Calculated properties

[DFT (PBEsol)] CoAl [Pm-3m], suspended (100)-oriented film, 1.84 nm in thickness,, conduction along [011] at 300 K, 13 layers of atoms, each face ending in aluminum (remark: not checked against measurements): Sharvin conductance per unit width = 12.8 G₀/nm, conductance per unit cross-section in the ballistic limit = 0.542 ×10¹⁵ S/m², ballistic conductance per unit area relative to bulk = 1.24, conductivity normalised by its bulk value at the same constant τ = 1.12, percentage of ballistic conductance carried by majority-spin electrons = 67 %
[DFT (r2SCAN)] Au [Fm-3m], suspended (110)-oriented film, 3.06 nm in thickness,, 21-layer slab at 300 K, current in the [1-10] direction (remark: not checked against measurements): ballistic conductance per width G/W at -0.2 eV relative to the Fermi level = 34.6 G₀/nm, ballistic conductance per width G/W at -0.1 eV relative to the Fermi level = 35.4 G₀/nm, ballistic conductance per width G/W at +0.1 eV relative to the Fermi level = 36.3 G₀/nm, ballistic conductance per width G/W at +0.2 eV relative to the Fermi level = 36.3 G₀/nm
[PBEsol on rescaled r2SCAN geometries] RuAl [Pm-3m], suspended (100)-oriented film, 1.04 nm in thickness,, 7 atomic layers thick, Al-terminated top and bottom, top side covered with 5.6 ordered O adatoms per nm², current in the [010] direction at 300 K (remark: not checked against measurements): Sharvin conductance per unit width = 8.81 G₀/nm, conductance per unit cross-section in the ballistic limit = 0.656 ×10¹⁵ S/m², ballistic conductance per unit area relative to bulk = 0.512, conductivity normalised by its bulk value at the same constant τ = 0.443, fraction of the adsorbate-free film's ballistic conductance along the same lattice direction = 0.813
[RPBE on rescaled r2SCAN geometries] Ag [Fm-3m], suspended (100)-oriented film, 0.41 nm in thickness,, 2-layer slab at 300 K, current in the [011] direction (remark: not checked against measurements): Sharvin conductance per unit width = 5.18 G₀/nm, conductance per unit cross-section in the ballistic limit = 0.953 ×10¹⁵ S/m², ballistic conductance per unit area relative to bulk = 1.10, conductivity normalised by its bulk value at the same constant τ = 1.08
[PBEsol on rescaled r2SCAN geometries] Mo [Im-3m], suspended (100)-oriented film, 3.94 nm in thickness,, 25-layer slab at 300 K, current in the [011] direction (remark: not checked against measurements): Sharvin conductance per unit width = 42.6 G₀/nm, conductance per unit cross-section in the ballistic limit = 0.844 ×10¹⁵ S/m², ballistic conductance per unit area relative to bulk = 0.684, conductivity normalised by its bulk value at the same constant τ = 0.452
[PBEsol + non-self-consistent spin-orbit coupling on rescaled r2SCAN geometries] Os [P63/mmc], suspended (0001)-oriented film, 0.86 nm in thickness,, 4-layer slab at 300 K, current in the [1-100] direction (remark: not checked against measurements): ballistic conductance per width G/W at -0.2 eV relative to the Fermi level = 16.7 G₀/nm, ballistic conductance per width G/W at -0.1 eV relative to the Fermi level = 16.2 G₀/nm, ballistic conductance per width G/W at +0.1 eV relative to the Fermi level = 15.8 G₀/nm, ballistic conductance per width G/W at +0.2 eV relative to the Fermi level = 15.7 G₀/nm
[RPBE on rescaled r2SCAN geometries] Ru [P63/mmc], suspended (11-20)-oriented film, 0.27 nm in thickness,, 2-layer slab at 300 K, current in the [1-100] direction (remark: not checked against measurements; functionals differ widely on its moments): Sharvin conductance per unit width = 3.77 G₀/nm, conductance per unit cross-section in the ballistic limit = 1.07 ×10¹⁵ S/m², ballistic conductance per unit area relative to bulk = 0.773, conductivity normalised by its bulk value at the same constant τ = 0.319, percentage of ballistic conductance carried by majority-spin electrons = 35 %
[DFT (r2SCAN)] CoSi2 [Fm-3m], suspended (110)-oriented film, 1.13 nm in thickness,, slab of 6 atomic layers, ordered F adlayer (5 atoms/nm²) on the top surface, 300 K, transport along [1-10] (remark: not checked against measurements): Sharvin conductance per unit width = 8.62 G₀/nm, conductance per unit cross-section in the ballistic limit = 0.592 ×10¹⁵ S/m², ballistic conductance per unit area relative to bulk = 0.741, conductivity normalised by its bulk value at the same constant τ = 0.512, fraction of the adsorbate-free film's ballistic conductance along the same lattice direction = 0.912